Calculations on NbWRe<sub>2</sub>P<sub>4</sub> in Pmm2 (2 + 2 superlattice) with DFT (PBEsol) yield a Nb–neighbour distance averaged over the 6 closest atoms of 2.467 Å.

Calculations on ordered Ta<sub>0.5</sub>Nb<sub>0.5</sub>As<sub>0.25</sub>P<sub>0.75</sub> in Pm (2 + 2 superlattice) with DFT (PBE) yield a Nb–neighbour distance averaged over the 6 closest atoms of 2.565 Å and a Ta–neighbour distance averaged over the 6 closest atoms of 2.565 Å.